DFT results

crystal; system; theory; remark; initial-state chemical shift of the In 1s binding energy from its mean in the defect-free film [eV]; change in the atom's initial-state In 1s binding energy on introducing the defect [eV]
amorphous In-Zn oxide (In:Zn = 2:1); "In atom (with a share of the trapped electrons; neighbours O at 2.14, 2.16, 2.21 and 2.26 Å; nearest metal In at 3.22 Å; 2.03 Å from the defect) at an O vacancy with one H 4.4 Å away (charge -1; as H on metal; the missing O was bonded to 2 In and 2 Zn; the metals nearest to the vacant site are In at 1.8 Å, In at 2.0 Å, Zn at 2.2 Å, Zn at 3.2 Å and In at 3.5 Å)"; r²SCAN; "not checked against measurements; a learned potential made the glass; the structure isn't a minimum in HSE06; it may ionize in a larger cell; metals trap two of the electrons, and in HSE06 such forms are almost never as stable as charge +1; without the cell's charged background, about 0.2 eV higher per unit of positive charge; with the core hole its sign may differ"; 0.34; 0.39